Calculated properties

Q: What does r2SCAN+rVV10 give for Sr7Bi3O2 (space group I4/mmm)?
A: The vibrational free energy at 50 K is 22 meV/atom, the vibrational free energy at 100 K is 16 meV/atom, the vibrational free energy at 200 K is -12 meV/atom, the vibrational free energy at 298 K is -50 meV/atom, the vibrational free energy at 600 K is -212 meV/atom and the vibrational free energy at 1000 K is -486 meV/atom.

Q: What does r2SCAN meta-GGA give for ReBe22 (space group Fd-3m)?
A: The vibrational free energy at 50 K is 92 meV/atom, the vibrational free energy at 100 K is 92 meV/atom, the vibrational free energy at 200 K is 89 meV/atom, the vibrational free energy at 298 K is 80 meV/atom, the vibrational free energy at 600 K is 25 meV/atom and the vibrational free energy at 1000 K is -101 meV/atom.

Task: estimate the r2SCAN meta-GGA result for MgCdPu2O8 (space group Cmmm).
Answer: vibrational free energy at 50 K 58 meV/atom, vibrational free energy at 100 K 56 meV/atom, vibrational free energy at 200 K 45 meV/atom, vibrational free energy at 298 K 27 meV/atom, vibrational free energy at 600 K -69 meV/atom and vibrational free energy at 1000 K -252 meV/atom

Task: estimate the r2SCAN meta-GGA result for Ca7CuPt2O12 (space group C2).
Answer: vibrational free energy at 50 K 59 meV/atom, vibrational free energy at 100 K 57 meV/atom, vibrational free energy at 200 K 47 meV/atom, vibrational free energy at 298 K 30 meV/atom, vibrational free energy at 600 K -62 meV/atom and vibrational free energy at 1000 K -241 meV/atom

Q: What does r2SCAN meta-GGA give for AgMgRuF6 (space group P-31c)?
A: The vibrational free energy at 50 K is 49 meV/atom, the vibrational free energy at 100 K is 46 meV/atom, the vibrational free energy at 200 K is 32 meV/atom, the vibrational free energy at 298 K is 9 meV/atom, the vibrational free energy at 600 K is -100 meV/atom and the vibrational free energy at 1000 K is -302 meV/atom.

Task: estimate the r2SCAN+rVV10 result for Ca6Se5S (space group C2/m).
Answer: vibrational free energy at 50 K 30 meV/atom, vibrational free energy at 100 K 27 meV/atom, vibrational free energy at 200 K 8 meV/atom, vibrational free energy at 298 K -21 meV/atom, vibrational free energy at 600 K -154 meV/atom and vibrational free energy at 1000 K -391 meV/atom

Task: estimate the r2SCAN+rVV10 result for HgP2 (space group P6_3/mmc).
Answer: vibrational free energy at 50 K 35 meV/atom, vibrational free energy at 100 K 27 meV/atom, vibrational free energy at 200 K 0.0 meV/atom, vibrational free energy at 298 K -37 meV/atom, vibrational free energy at 600 K -191 meV/atom and vibrational free energy at 1000 K -454 meV/atom

Task: estimate the r2SCAN+U result for Sr2AlMoO6 (space group I4/mmm).
Answer: vibrational free energy at 50 K 64 meV/atom, vibrational free energy at 100 K 63 meV/atom, vibrational free energy at 200 K 53 meV/atom, vibrational free energy at 298 K 36 meV/atom, vibrational free energy at 600 K -53 meV/atom and vibrational free energy at 1000 K -226 meV/atom

Q: What does r2SCAN meta-GGA give for Ti2S (space group Pnnm)?
A: The vibrational free energy at 50 K is 49 meV/atom, the vibrational free energy at 100 K is 48 meV/atom, the vibrational free energy at 200 K is 39 meV/atom, the vibrational free energy at 298 K is 20 meV/atom, the vibrational free energy at 600 K is -76 meV/atom and the vibrational free energy at 1000 K is -263 meV/atom.

Q: What does r2SCAN meta-GGA give for SbO2F (space group Cc)?
A: The vibrational free energy at 50 K is 69 meV/atom, the vibrational free energy at 100 K is 67 meV/atom, the vibrational free energy at 200 K is 59 meV/atom, the vibrational free energy at 298 K is 43 meV/atom, the vibrational free energy at 600 K is -42 meV/atom and the vibrational free energy at 1000 K is -210 meV/atom.

Q: What does r2SCAN meta-GGA give for ScFe4P2 (space group P42/mnm)?
A: The vibrational free energy at 50 K is 42 meV/atom, the vibrational free energy at 100 K is 40 meV/atom, the vibrational free energy at 200 K is 27 meV/atom, the vibrational free energy at 298 K is 4 meV/atom, the vibrational free energy at 600 K is -107 meV/atom and the vibrational free energy at 1000 K is -313 meV/atom.

Q: What does r2SCAN meta-GGA give for LuY15O24 (space group C2)?
A: The vibrational free energy at 50 K is 59 meV/atom, the vibrational free energy at 100 K is 58 meV/atom, the vibrational free energy at 200 K is 49 meV/atom, the vibrational free energy at 298 K is 33 meV/atom, the vibrational free energy at 600 K is -56 meV/atom and the vibrational free energy at 1000 K is -230 meV/atom.